Computed values

Rh deposition reaction RhCl(CO)2(g) + 1/3 Al(CH3)3(g) → Rh(s) + 1/3 AlCl3(g) + 1/2 C2H6(g) + 2 CO(g) by RPBE//rev-vdW-DF2 (remark: this method missed its lab check, putting depositions too far uphill) → electronic reaction energy ΔEr -0.46 eV, ΔG at 200 °C with each gas at 1 bar -1.25 eV, ΔG at 300 °C with each gas at 1 bar -1.41 eV, ΔG at 400 °C with each gas at 1 bar -1.56 eV